Computed values

crystal; symmetry; functional; energy above the rivals' mixture by the RPA [meV per atom]
rubidium tetraperoxoniobate; I-42m, No. 121; the RPA on the rivals' mixture (on r²SCAN's orbitals); 39
Hf5ZrN5; C2/m, No. 12; the RPA on the rivals' mixture (on r²SCAN's orbitals); 55
Hf2V2C3; C2/m; the RPA on the rivals' mixture (on r²SCAN's orbitals); 32
BaZnO2; P3121; the RPA on the rivals' mixture (on r²SCAN's orbitals); -2